Calculated properties

## cobalt monogermanide in P6₃/mcm, No. 193
r2SCAN results
net spin moment: 0.00 μB per atom

## gamma-bismuth triborate
r2SCAN results
crystallographic density D_x: 6.12 g cm⁻³
energy relative to the most stable decomposition products: 23 meV atom⁻¹
cohesive energy: 6.07 eV per atom
lab value: BiB3O6 (C2): density = 4.9 g/cm³

## CsNa3Ga4Sb16 in Pm, temperature: 600, bands: hse06, carriers: electrons, doping: 19
AMSET without the carriers' screening of phonons (r²SCAN's bands fitted to HSE06's, with spin-orbit coupling) results
electron POP scattering rate at 600 K (undoped crystal): 77.8 per ps
Seebeck coefficient calculated with AMSET at 600 K and an electron concentration of 10¹⁹ cm⁻³: -413 μV/K

## CdMgSb₄ in F222, No. 22, temperature: 300
r²SCAN+rVV10 results
largest eigenvalue of κ_lat (r2SCAN, phonon BTE, T = 300 K): 2.21 W/m·K
κ_L (avg., isotopically pure, 300 K, r2SCAN-BTE): 1.79 W/m·K
four-phonon scattering rate of heat-carrying phonons normalized to their total rate at 300 K (Boltzmann equation, r2SCAN functional): 15.6 %
MFP below which phonons contribute 50% of κ_lat at 300 K (r²SCAN, BTE): 75.6 nm
κ_L along a at 300 K (BTE, r2SCAN): 1.52 W/m·K
BTE-calculated b-direction phonon thermal conductivity κ_ph at 300 K in r2SCAN: 1.60 W/m·K

## InSbSeS₂ in R-3m, No. 166
HSE06 results
computed bandgap energy: 1.18 eV

## MnSiB in I4mm, (110) surface, no spin
r2SCAN results
workfunction: 4.33 eV

## Au₅ZrSc₄ in C2/m, No. 12, (0 1 0) face
r2SCAN results
E_surf: 1.26 J/m^2

## zinc rhodium oxide in Fd-3m, No. 227, temperature: 300
Boltzmann equation in PET-MAD, on a structure that the potential relaxed and DFT didn't results
average phonon thermal conductivity at 300 K from Boltzmann transport with an ML potential: 45.32 W/m·K
phonon thermal conductivity in the direction of highest conductivity at 300 K from Boltzmann transport calculations with an ML potential: 45.32 W/m·K
smallest principal value of the MLIP-based BTE lattice thermal conductivity tensor at 300 K: 45.32 W/m·K
κ_L anisotropy (max/min) at 300 K from the phonon BTE with an ML potential: 1.00
isotropic average of κ_l at 300 K in the absence of isotopic disorder (MLFF-based Boltzmann transport calculation): 47.30 W/m·K
MLIP-BTE average phonon linewidth normalized by frequency at 300 K: 0.35 %

## GaNiTa in F-43m, No. 216, temperature: 300
r2SCAN results
lattice thermal conductivity along [001] at 300 K obtained by solving the BTE with r2SCAN force constants: 27.50 W/m·K

## KSrSi2O6 in Fm-3m
r2SCAN results
G: 149 GPa
E: 363 GPa

## NiDyB₄ in I4/mmm, No. 139
r2SCAN results
remark: 4f moments left out
net spin moment: 0.00 μB per atom

## CuCo₃Cs₂As₄ in C222, No. 21
r2SCAN results
net spin moment: 0.00 μB per atom

## AgTa₂B₃ in P-3m1, No. 164
r²SCAN+rVV10 results
crystallographic density D_x: 12.26 g cm⁻³
energy relative to the most stable decomposition products: 164 meV atom⁻¹
cohesive energy: 6.98 eV per atom
electronic density of states at the Fermi level N(E_F): 0.36 per eV per atom

## MoBeOF₄ in P4/n, No. 85
r²SCAN+U+rVV10 results
G: 48.9 GPa
E: 117 GPa

## Ca₂Te₂O₇ in Fd-3m, No. 227
r2SCAN results
spectral width of the transparent region above the lowest plasmon frequency: 1.82 eV
energy width of the hyperbolic regime: 0.00 eV
chroma in the L*a*b* color space: 19
lightness in CIE L*a*b* colour space: 23
color coordinate a*: -6
b* (yellowness/blueness): -18

## Mg6GeSb in P4/nmm, (115) surface
r²SCAN+rVV10 results
E_surf: 0.76 J/m^2